Relaxed structures from a DFT study of the step H2S → SH* + H* (H2S dissociates at a bond to H) on Mo(110), with half a layer of O in threefold hollows (2×1)

They can include metastable forms, forms that only their symmetry keeps from distorting, and reference structures, such as a clean host or a free molecule. Many lattices were held, and may come from another functional. Learned potentials proposed many of the starting structures, and made any amorphous part.

A slab (2 H, 64 Mo, 8 O and 1 S atoms), relaxed in r2SCAN+rVV10 with the first 32 atoms held:
75
Lattice="10.8912 0 0 -3.6304 10.2683 0 0 0 19" pbc="T T F"
Mo 0.908 1.284 4.75
Mo 3.63 1.284 4.75
Mo 6.353 1.284 4.75
Mo 9.076 1.284 4.75
Mo 0 3.851 4.75
Mo 2.723 3.851 4.75
Mo 5.446 3.851 4.75
Mo 8.168 3.851 4.75
Mo -0.908 6.418 4.75
Mo 1.815 6.418 4.75
Mo 4.538 6.418 4.75
Mo 7.261 6.418 4.75
Mo -1.815 8.985 4.75
Mo 0.908 8.985 4.75
Mo 3.63 8.985 4.75
Mo 6.353 8.985 4.75
Mo 0 0 6.973
Mo 2.723 0 6.973
Mo 5.446 0 6.973
Mo 8.168 0 6.973
Mo -0.908 2.567 6.973
Mo 1.815 2.567 6.973
Mo 4.538 2.567 6.973
Mo 7.261 2.567 6.973
Mo -1.815 5.134 6.973
Mo 0.908 5.134 6.973
Mo 3.63 5.134 6.973
Mo 6.353 5.134 6.973
Mo -2.723 7.701 6.973
Mo 0 7.701 6.973
Mo 2.723 7.701 6.973
Mo 5.446 7.701 6.973
Mo 0.902 1.284 9.224
Mo 3.616 1.302 9.182
Mo 6.345 1.292 9.229
Mo 9.066 1.312 9.155
Mo 0.002 3.857 9.221
Mo 2.714 3.863 9.195
Mo 5.425 3.86 9.245
Mo 8.149 3.861 9.153
Mo -0.913 6.426 9.218
Mo 1.809 6.434 9.192
Mo 7.238 6.436 9.159
Mo -1.819 8.992 9.228
Mo 0.898 8.995 9.179
Mo 3.641 9.012 9.211
Mo 6.335 9.005 9.161
Mo 4.516 6.44 9.262
Mo 9.859 2.643 11.349
Mo 8.93 5.201 11.343
Mo 5.331 0.055 11.373
Mo 10.782 0.091 11.353
Mo 1.81 2.535 11.439
Mo 7.283 2.52 11.422
Mo 4.439 2.644 11.414
Mo 0.851 5.093 11.402
Mo 6.386 5.088 11.414
Mo -0.013 7.682 11.427
Mo 5.463 7.658 11.42
Mo 2.581 7.77 11.445
Mo 8.039 7.775 11.36
Mo -0.882 10.238 11.443
Mo 4.56 10.224 11.411
Mo 3.512 5.212 11.495
O -0.571 6.049 12.541
O 1.295 0.887 12.573
O 6.745 0.892 12.555
O 0.37 3.456 12.567
H 3.238 3.485 12.569
O 5.909 3.461 12.582
O 5.099 6.049 12.617
O -1.447 8.615 12.561
O 4.11 8.651 12.59
S 2.357 6.316 13.441
H 3.513 6.555 14.114

A slab (2 H, 64 Mo, 8 O and 1 S atoms), relaxed in rev-vdW-DF2 with the first 32 atoms held:
75
Lattice="10.8912 0 0 -3.6304 10.2683 0 0 0 19" pbc="T T F"
Mo 0.908 1.284 4.75
Mo 3.63 1.284 4.75
Mo 6.353 1.284 4.75
Mo 9.076 1.284 4.75
Mo 0 3.851 4.75
Mo 2.723 3.851 4.75
Mo 5.446 3.851 4.75
Mo 8.168 3.851 4.75
Mo -0.908 6.418 4.75
Mo 1.815 6.418 4.75
Mo 4.538 6.418 4.75
Mo 7.261 6.418 4.75
Mo -1.815 8.985 4.75
Mo 0.908 8.985 4.75
Mo 3.63 8.985 4.75
Mo 6.353 8.985 4.75
Mo 0 0 6.973
Mo 2.723 0 6.973
Mo 5.446 0 6.973
Mo 8.168 0 6.973
Mo -0.908 2.567 6.973
Mo 1.815 2.567 6.973
Mo 4.538 2.567 6.973
Mo 7.261 2.567 6.973
Mo -1.815 5.134 6.973
Mo 0.908 5.134 6.973
Mo 3.63 5.134 6.973
Mo 6.353 5.134 6.973
Mo -2.723 7.701 6.973
Mo 0 7.701 6.973
Mo 2.723 7.701 6.973
Mo 5.446 7.701 6.973
Mo 0.901 1.284 9.219
Mo 3.614 1.301 9.178
Mo 6.342 1.293 9.226
Mo 9.064 1.312 9.151
Mo 0.001 3.856 9.217
Mo 2.713 3.863 9.191
Mo 5.423 3.861 9.241
Mo 8.147 3.862 9.15
Mo -0.915 6.426 9.216
Mo 1.809 6.435 9.189
Mo 7.235 6.436 9.155
Mo -1.821 8.993 9.225
Mo 0.898 8.996 9.176
Mo 3.638 9.011 9.207
Mo 6.333 9.006 9.157
Mo 4.514 6.44 9.257
Mo 10.78 0.1 11.349
Mo 9.857 2.65 11.346
Mo 8.927 5.209 11.342
Mo 5.329 0.061 11.371
Mo 1.801 2.543 11.43
Mo 7.277 2.527 11.413
Mo 4.443 2.646 11.406
Mo 0.843 5.099 11.392
Mo 6.378 5.095 11.404
Mo -0.022 7.687 11.417
Mo 5.451 7.665 11.409
Mo 2.577 7.776 11.443
Mo 8.035 7.783 11.355
Mo -0.891 10.244 11.433
Mo 4.551 10.231 11.401
Mo 3.513 5.216 11.489
O -0.568 6.053 12.548
O 1.299 0.891 12.578
O 6.751 0.897 12.56
O 0.372 3.462 12.573
H 3.232 3.489 12.564
O 5.911 3.465 12.586
O 5.1 6.055 12.62
O -1.444 8.618 12.565
O 4.112 8.656 12.593
S 2.357 6.314 13.435
H 3.526 6.565 14.117

A slab (2 H, 64 Mo, 8 O and 1 S atoms), relaxed in PBEsol with the first 32 atoms held:
75
Lattice="10.8912 0 0 -3.6304 10.2683 0 0 0 19" pbc="T T F"
Mo 0.908 1.284 4.75
Mo 3.63 1.284 4.75
Mo 6.353 1.284 4.75
Mo 9.076 1.284 4.75
Mo 0 3.851 4.75
Mo 2.723 3.851 4.75
Mo 5.446 3.851 4.75
Mo 8.168 3.851 4.75
Mo -0.908 6.418 4.75
Mo 1.815 6.418 4.75
Mo 4.538 6.418 4.75
Mo 7.261 6.418 4.75
Mo -1.815 8.985 4.75
Mo 0.908 8.985 4.75
Mo 3.63 8.985 4.75
Mo 6.353 8.985 4.75
Mo 0 0 6.973
Mo 2.723 0 6.973
Mo 5.446 0 6.973
Mo 8.168 0 6.973
Mo -0.908 2.567 6.973
Mo 1.815 2.567 6.973
Mo 4.538 2.567 6.973
Mo 7.261 2.567 6.973
Mo -1.815 5.134 6.973
Mo 0.908 5.134 6.973
Mo 3.63 5.134 6.973
Mo 6.353 5.134 6.973
Mo -2.723 7.701 6.973
Mo 0 7.701 6.973
Mo 2.723 7.701 6.973
Mo 5.446 7.701 6.973
Mo 9.065 1.313 9.129
Mo 8.148 3.862 9.127
Mo 7.236 6.436 9.132
Mo 6.334 9.007 9.136
Mo 0.899 1.285 9.191
Mo 3.615 1.301 9.154
Mo 6.341 1.293 9.198
Mo -0.001 3.858 9.191
Mo 2.712 3.862 9.165
Mo 5.424 3.86 9.212
Mo -0.915 6.427 9.191
Mo 1.809 6.435 9.165
Mo 4.515 6.442 9.226
Mo -1.822 8.994 9.198
Mo 0.897 8.997 9.151
Mo 3.638 9.014 9.178
Mo 5.334 0.062 11.32
Mo 10.786 0.104 11.299
Mo 9.863 2.653 11.297
Mo 8.933 5.212 11.293
Mo 8.04 7.783 11.306
Mo 1.796 2.54 11.38
Mo 7.274 2.525 11.364
Mo 4.449 2.65 11.351
Mo 0.84 5.098 11.354
Mo 6.375 5.094 11.357
Mo 3.524 5.215 11.425
Mo -0.027 7.686 11.369
Mo 5.447 7.663 11.36
Mo 2.582 7.784 11.388
Mo -0.895 10.241 11.382
Mo 4.546 10.23 11.351
O 1.308 0.888 12.515
O 6.756 0.895 12.495
O 0.377 3.455 12.513
H 3.226 3.503 12.473
O 5.913 3.462 12.521
O -0.566 6.053 12.489
O -1.441 8.616 12.502
O 4.112 8.65 12.529
O 5.093 6.049 12.556
S 2.358 6.303 13.329
H 3.533 6.519 14.019
